## zinc-blende ZnS, vacancy-assisted diffusion of substitutional Be on Zn sites, path: the lowest for long-range travel, charge -2
HSE06 results
remark: not checked against measurements
lowest principal value of the saddle's elastic dipole less the ground state's orientation average (positive if it expands the crystal): 0.2 eV
middle principal value of the saddle's elastic dipole less the ground state's orientation average (positive if it expands the crystal): 2.0 eV
highest principal value of the saddle's elastic dipole less the ground state's orientation average (positive if it expands the crystal): 6.3 eV

## β-Si3N4(0001) with 6.0 OH and 6.0 NH per nm², reaction O-H* + InMe3 → O-InMe2* + CH4 (first ligand exchange), 1.50 nm² cell
r²SCAN+rVV10 results
zero-point correction to the activation barrier (from the adsorbed state): -0.12 eV
zero-point correction to the transition-state energy (relative to the separated reactants): -0.07 eV
zero-point correction to the adsorption energy before reaction: 0.04 eV
zero-point correction to the reaction energy (from the separated reactants to the separated products): 0.03 eV

## amorphous In-Zn oxide (In:Zn = 1:3), O atom (bonded to 1 In and 3 Zn; 2.85 Å from the defect) at an O vacancy holding one H (charge -1; as H on metal; the missing O was bonded to 1 In and 3 Zn; nearest metals Zn at 1.9 Å, Zn at 2.1 Å, Zn at 2.1 Å, In at 2.2 Å and Zn at 3.1 Å)
LAK on r²SCAN geometries results
remark: such values missed their lab check; a learned potential made the glass; it may ionize in a larger cell; metals trap two of the electrons, and in HSE06 such forms are almost never as stable as charge +1
quadrupole coupling C_Q of ¹⁷O: 2.31 MHz

## amorphous In-Ga-Zn oxide (In:Ga:Zn = 3:1:2), Zn atom (bonded to 4 O; 3.17 Å from the defect) at an O vacancy (charge +2; the missing O was bonded to 2 In, 1 Ga and 1 Zn; nearest metals In at 1.9 Å, Ga at 2.0 Å, In at 2.6 Å, In at 2.9 Å and Zn at 3.2 Å)
HSE06 on r²SCAN geometries results
remark: such values missed their lab check; a learned potential made the glass; includes a lasting rearrangement of the glass; the sign means little, as η is near 1
quadrupole coupling C_Q of ⁶⁷Zn: -21.9 MHz